Computed values

When HfO2 (space group Pca21) is calculated with DFT-LDA (remark: doubtful: it includes the strain energy of another functional's geometry), the E − E$_{fluorite}$ is -38.39 meV per atom.